Calculated properties

1. Cs₆OS₂ (P3̄m1, No. 164): optPBE-vdW elastic constant C44 4.99 GPa, highest zone-centre vibration of the computed cell 236.3 cm⁻¹, Poisson's ratio (Hill average) 0.329, longitudinal speed of sound in a polycrystal 2.515 km/s, transverse speed of sound in a polycrystal 1.269 km/s, elastic Debye temperature 126.6 K
2. MgCu₂ZrTe₄ (I4̄2m, No. 121): PET-OMat-S (machine-learned potential) elastic constant C44 11.87 GPa, Poisson's ratio (Hill average) 0.390, longitudinal speed of sound in a polycrystal 3.386 km/s, transverse speed of sound in a polycrystal 1.440 km/s, elastic Debye temperature 155.0 K
3. Sc₈Zr₂MgZn (I4/mmm, No. 139): MACE-MPA-0 (machine-learned potential) elastic constant C44 46.81 GPa, Poisson's ratio (Hill average) 0.245, longitudinal speed of sound in a polycrystal 4.912 km/s, transverse speed of sound in a polycrystal 2.853 km/s, elastic Debye temperature 330.5 K
4. In₄GaAl₃As₈ (I4̄m2, No. 119): PET-MAD-S 1.6+D3(BJ) (machine-learned potential) elastic constant C44 42.23 GPa, Poisson's ratio (Hill average) 0.287, Vickers hardness (empirical estimate) 4.768 GPa, longitudinal speed of sound in a polycrystal 4.599 km/s, transverse speed of sound in a polycrystal 2.514 km/s, elastic Debye temperature 285.0 K
5. RbNa₂LaI₆ (R3, No. 146): SevenNet-l3i5+D3(BJ) (machine-learned potential) elastic constant C44 4.03 GPa, Poisson's ratio (Hill average) 0.384, longitudinal speed of sound in a polycrystal 2.113 km/s, transverse speed of sound in a polycrystal 0.916 km/s, elastic Debye temperature 88.34 K
6. Ga₃AlN₂P₂ (P3m1, No. 156): PET-OMat-S (machine-learned potential) elastic constant C44 48.46 GPa, Poisson's ratio (Hill average) 0.265, Vickers hardness (empirical estimate) 8.870 GPa, longitudinal speed of sound in a polycrystal 6.543 km/s, transverse speed of sound in a polycrystal 3.700 km/s, elastic Debye temperature 488.5 K
7. PdCu2Ga (P4/mmm): MACE-MPA-0 (machine-learned potential) elastic constant C44 71.42 GPa, Poisson's ratio (Hill average) 0.342, longitudinal speed of sound in a polycrystal 4.681 km/s, transverse speed of sound in a polycrystal 2.292 km/s, elastic Debye temperature 322.0 K
8. SrAl₂C₂ (P3̄m1, No. 164): PET-OMAD-S (machine-learned potential) elastic constant C44 96.90 GPa, Poisson's ratio (Hill average) 0.172, longitudinal speed of sound in a polycrystal 7.845 km/s, transverse speed of sound in a polycrystal 4.938 km/s, elastic Debye temperature 672.3 K